Crystal, System, Functional, Remark, Result
"O vacancy filled by one H in amorphous In-Si-Zn oxide, In:Si:Zn atomic ratio 3:1:2", "mean over sites, E_F = E_c, versus ½O2 and ½H2", HISS, a learned potential made the glass; not checked against measurements, formation energy in charge state +1 3.52 eV
N-precovered Ir(111) (5.8 N per nm²) with adsorbed CHC, slab cell with a surface area of 1.03 nm², rev-vdW-DF2, "the layer rearranges into a higher form than its reference, and a lower one may exist", q_Bader(ads) -0.34 e; ΔΦ (after minus before adsorption) -0.38 eV; wavenumber of the stiffest harmonic adsorbate mode 3160 1/cm
transition state of the ligand-exchange reaction Nb(CH3O)5 + SiH3N(CH3)2 → Nb(N(CH3)2)(CH3O)4 + SiH3OCH3 in the gas phase, "S = 0 pathway, step 2 of 2", ωB97X-D3(BJ), -, r_Si–O (bond formed during the reaction) 1.65 Å; bond order (Mayer) of the Si–O bond formed on going from reactants to products 1.08
a single Co adatom on Ni(100), -, RPBE, -, energy change on swapping places with a surface atom -0.130 eV
Nb(CH3)3Cl2 adsorbed on Si-terminated NbSi2(10-12) precovered with 16.9 Nb per nm², slab cell with a surface area of 1.53 nm², r²SCAN+rVV10//rev-vdW-DF2, the same calculation in rev-vdW-DF2 missed its lab check on clean surfaces; the surface itself rearranges; the layer rearranges into a lower form than its reference; an adsorbed state may be short-lived; it may split as it lands; the layer is metastable, E_ads (negative if bound) -5.35 eV; adsorption energy relative to that on the clean surface (positive = destabilized) -3.67 eV
amorphous In-Zn-O with In:Zn = 1:5, "Zn atom (bonded to 4 O; 2.60 Å from the defect) at interstitial H (charge +1; as a hydroxyl; nearest metals Zn at 2.3 Å, Zn at 2.3 Å, Zn at 2.6 Å, Zn at 2.6 Å and Zn at 2.7 Å)", HSE06 on r²SCAN geometries, such values missed their lab check; a learned potential made the glass, QCC C_Q for Zn-67 17.6 MHz
the aqueous cleavage of the Ga-O bond of GaF2(H2O)-OGa(OH)2(H2O) (a cluster model of Ga2O3) by HF with H3O⁺, "3 further explicit waters, etchant at 1 mol/L, its parts already together, a path on which the metal first binds the new group", ωB97M-V/C-PCM//B3LYP-D4, "this method missed its lab check; includes the metal's uptake of water; the metal may hold too few waters; forms with a further bridge, which can be much lower, were left out", "free energy of the pre-reaction complex with respect to the isolated reactants at 25 °C -76.7 kJ mol⁻¹; Gibbs energy of activation for TS1 measured from the separated reactants (Ga-F formation and H transfer, 25 °C) -59.1 kJ mol⁻¹; free-energy difference at 25 °C (first intermediate, with the bond intact and a non-water entering group attached to the metal, minus separated reactants) -93.0 kJ mol⁻¹; free energy of the hydrogen-transfer transition state TS2 with respect to the isolated reactants at 25 °C -30.1 kJ mol⁻¹; Gibbs free energy of the second intermediate (bond intact, new non-water ligand on the metal) relative to the separated reactants at 25 °C -41.2 kJ mol⁻¹; TS3 free energy vs. free reactants (H transfer with Ga-O bond rupture, 25 °C) -33.2 kJ mol⁻¹"
Pca2_1 ZrO2 (011) slab in vacuum (4 cation layers), "polarization along c, per 38 Å² cell: 3 H2O on each side, 1 H⁺ removed from the positive side and added to the negative side", r²SCAN+rVV10, not checked against measurements, "surface energy per unit area (mean of both faces, relative to the crystal and free H2O at 0 K) -0.13 J/m²; ΔE vs. bulk m-phase (P21/c) and free H2O at 0 K -43.4 meV per cation"
Pca2_1 HfO2 (001) slab in vacuum (6 cation layers), "polar c axis, 3 H2O adsorbed on each surface per 26 Å² cell, surfaces labeled by the as-cut polarization", one-shot HSE06 on r²SCAN+rVV10 orbitals and geometries, "not checked against measurements; the film left that phase as it relaxed, and what it became depends on the search", "slab energy in excess of the bulk crystal and free H2O at 0 K, divided by the total area of both surfaces -0.413 J/m²; ΔE vs. bulk m-phase (P21/c) and free H2O at 0 K -40.8 meV per cation"
O_i near the a-Al2O3/bixbyite In2O3(001) interface, "5.0 Å into the amorphous Al2O3 from interface 1, bonded to 2 Al + 1 O at charge 0, bonded to 3 Al at charge -2, Fermi level at the VBM of bixbyite In2O3, against O2 molecules", HSE06 hybrid DFT, one site in one model; not checked against measurements, defect formation energy in charge state 0 1.08 eV
"amorphous mixed oxide of indium, gallium and zinc in the atomic proportions 3:2:1", "Ga atom (bonded to 5 O at 1.87 to 2.07 Å), non-defective cell, melt-quench realization 3", HSE06 on r²SCAN geometries, such values missed their lab check; a learned potential made the glass, C_Q(⁷¹Ga) 19.4 MHz
reaction Cu(hfac)2* + H* → Cu(hfac)* + Hhfac* on Cu(111), "Hhfac: hexafluoroacetylacetone (enol), hfac: hexafluoroacetylacetonate", harmonic transition-state theory on r²SCAN+rVV10//rev-vdW-DF2, "the same calculation in rev-vdW-DF2 missed its lab check on barriers; a lower path, on which other bonds change too, may exist; a lower minimum lies just before the saddle; only an estimate, as no saddle converged", "common logarithm of the rate constant of the forward reaction in s⁻¹ per site, at 200 °C and unit coverages 2.2; common logarithm of the rate constant of the forward reaction in s⁻¹ per site, at 300 °C and unit coverages 4.1; common logarithm of the rate constant of the forward reaction in s⁻¹ per site, at 400 °C and unit coverages 5.5"
4H-SiC, "(B_C + S_C) complex, 4H polytype, charge +1, on the C site with 4 Si at 1.89 Å and the C site with 4 Si at 1.88 to 1.90 Å, atom: B with 4 Si at 1.87 to 1.92 Å, part of the defect", HSE06 ΔSCF on r²SCAN geometries, "such values missed their lab check, which had only other elements", B 1s BE shift referenced to the boron-on-silicon defect with charge -1 -3.03 eV
Pca2_1 HfO2:Sr with 3.12% Sr on the cation sublattice and 1.56% compensating plus 3.12% uncompensated V_O on the O sublattice, "no applied stress, one quasirandom Hf31SrO61 supercell, single-domain homogeneous reversal, Pbcm-mediated, O crossing from one side of the cation planes to the other", DFT-LDA, not checked against measurements, "energy barrier for polarization reversal 150.7 meV per formula unit; energy of the polarization-reversed state with respect to the starting state, for a fixed dopant arrangement 13.3 meV per formula unit; P_sp (half the switching charge along c) 65.1 μC/cm2"
Ag_3 on β-Si3N4(10-10) (4.5 NH2 nm⁻² and 4.5 NH nm⁻²), "lowest-lying isomer found, unreacted with the support", rev-vdW-DF2, the same calculation in r2SCAN+rVV10 missed its lab check; may include a change of the surface itself, E_(N−1) + E_1 − E_N (adsorbed clusters and isolated adatom) 0.98 eV
wurtzite AlN, "(Zn_Al + v_N) complex, spin-polarized, total moment 0 μB at charge state 0 and 1 μB at charge state -1", HSE06 hybrid DFT, such energies were too low in their lab check, "vertical photoionisation energy for electron release from charge state -1 1.60 eV; vertical luminescence energy for valence-band hole capture, initial defect charge -1 3.99 eV"